formula, symmetry, functional, remark, result
ordered PbTe₀.₅S₀.₅, P4/mmm, PET-MAD-S 1.6 (machine-learned potential), -, maximum zone-centre phonon frequency ω_max of the modelled cell 90.02 cm⁻¹
ordered AlP₀.₅Sb₀.₅, P3m1, SevenNet-0+D3(BJ) (machine-learned potential), -, maximum zone-centre phonon frequency ω_max of the modelled cell 412.3 cm⁻¹
YGa₂AlN₄, P2/m, PET-OMAD-S (machine-learned potential), -, maximum zone-centre phonon frequency ω_max of the modelled cell 685.7 cm⁻¹
Ta2NbC3, C2/m, PET-MAD-S 1.6 (machine-learned potential), -, maximum zone-centre phonon frequency ω_max of the modelled cell 622.9 cm⁻¹
SiGeCO₆, P2, DFT (PBEsol), -, maximum zone-centre phonon frequency ω_max of the modelled cell 1251 cm⁻¹
Sn5Si3, P-43m, GFN1-xTB (tight binding), -, "maximum zone-centre phonon frequency ω_max of the modelled cell 354.6 cm⁻¹; mixing enthalpy (reference states: Si and Sn, both in space group Fd3̄m) 147.5 meV per atom"
CdPbSSe, I-4m2, SevenNet-l3i5 (machine-learned potential), -, maximum zone-centre phonon frequency ω_max of the modelled cell 188.5 cm⁻¹
ordered Sc₀.₂₅In₀.₇₅N, Pm3̄m, r2SCAN meta-GGA, -, maximum zone-centre phonon frequency ω_max of the modelled cell 510.2 cm⁻¹; formation energy referenced to the Fm3̄m phases of ScN and InN 47.70 meV per atom
Al₃BP₄, P4̄3m, PBEsol+D3, -, maximum zone-centre phonon frequency ω_max of the modelled cell 605.3 cm⁻¹; formation energy referenced to the F4̄3m phases of BP and AlP 150.9 meV per atom
CoTiO₃, R3̄, PET-OMat-S (machine-learned potential), -, maximum zone-centre phonon frequency ω_max of the modelled cell 668.8 cm⁻¹
Sc2AlB5N8, Cm, PET-OMat-S (machine-learned potential), -, maximum zone-centre phonon frequency ω_max of the modelled cell 1314 cm⁻¹
NaLaHfZrO6, Cm, DFT (PBEsol), -, maximum zone-centre phonon frequency ω_max of the modelled cell 790.0 cm⁻¹
In2AlGa3As6, C2, DFT (PBEsol), -, maximum zone-centre phonon frequency ω_max of the modelled cell 340.0 cm⁻¹; formation energy referenced to the I4̄m2 phases of InGa₂As₃ and InAl₂As₃ 1.49 meV per atom
ordered Sn₀.₇₅Si₀.₂₅, P4̄m2, DFT (PBEsol), -, "maximum zone-centre phonon frequency ω_max of the modelled cell 313.2 cm⁻¹; mixing enthalpy (reference states: Si and Sn, both in space group Fd3̄m) 102.2 meV per atom"
CdSnAsP, I2₁2₁2₁, r2SCAN meta-GGA, -, maximum zone-centre phonon frequency ω_max of the modelled cell 323.7 cm⁻¹; formation energy referenced to the I4̄2d phases of CdSnAs₂ and CdSnP₂ 4.275 meV per atom
B1 LiCl, -, rev-vdW-DF2, -, maximum zone-centre phonon frequency ω_max of the modelled cell 264.7 cm⁻¹
GaTe, I4/mcm, DFT-LDA, -, maximum zone-centre phonon frequency ω_max of the modelled cell 226.2 cm⁻¹
CsRbAgSbI₆, P4mm, PET-MAD-S 1.6 (machine-learned potential), -, maximum zone-centre phonon frequency ω_max of the modelled cell 135.6 cm⁻¹
Na₃Cl₂Br, C2/m, DFT (PBEsol), -, maximum zone-centre phonon frequency ω_max of the modelled cell 215.4 cm⁻¹
AlB₃N₄, P4̄3m, DFT (PBE), -, maximum zone-centre phonon frequency ω_max of the modelled cell 1011 cm⁻¹; formation energy referenced to the F4̄3m phases of BN and AlN 297.7 meV per atom
wakefieldite (YVO₄), -, DFT (PBEsol), -, maximum zone-centre phonon frequency ω_max of the modelled cell 899.7 cm⁻¹
Na₂PdF₄, P2₁/c, DFT (PBEsol), -, maximum zone-centre phonon frequency ω_max of the modelled cell 522.5 cm⁻¹
ordered Al₀.₂₅In₀.₅Ga₀.₂₅Te, I222, PET-OMAD-S (machine-learned potential), -, maximum zone-centre phonon frequency ω_max of the modelled cell 198.0 cm⁻¹
ordered PbSe₀.₁₂₅S₀.₃₇₅Te₀.₅, I4/mmm, DFT (PBEsol), -, maximum zone-centre phonon frequency ω_max of the modelled cell 164.7 cm⁻¹
ordered InSb₀.₇₅As₀.₂₅, P4̄3m, WC, doubtful, maximum zone-centre phonon frequency ω_max of the modelled cell 193.0 cm⁻¹
rock-salt WC, -, PET-OMAD-S (machine-learned potential), -, maximum zone-centre phonon frequency ω_max of the modelled cell 565.2 cm⁻¹
CuAu-ordered GaP₀.₅As₀.₅, -, SevenNet-0 (machine-learned potential), -, maximum zone-centre phonon frequency ω_max of the modelled cell 314.8 cm⁻¹
ordered K₂PbPBr₀.₅Cl₀.₅, Immm, PW91, "doubtful: the k-mesh, or the interpolation on it, may be too coarse", maximum zone-centre phonon frequency ω_max of the modelled cell 280.8 cm⁻¹
Ta2W2Mo2As5P, Cm, SevenNet-l3i5 (machine-learned potential), -, maximum zone-centre phonon frequency ω_max of the modelled cell 317.6 cm⁻¹; formation energy referenced to the Amm2 phases of TaWMoP₃ and TaWMoAs₃ 15.74 meV per atom
defect chalcopyrite ZnGa₂Te₄, -, DFT (PBEsol), -, maximum zone-centre phonon frequency ω_max of the modelled cell 213.9 cm⁻¹
ordered RbMgBr₁.₅I₁.₅, P6̄m2, PET-OMat-S (machine-learned potential), -, maximum zone-centre phonon frequency ω_max of the modelled cell 288.1 cm⁻¹
KInSe2, I-42d, DFT (PBE), -, maximum zone-centre phonon frequency ω_max of the modelled cell 208.7 cm⁻¹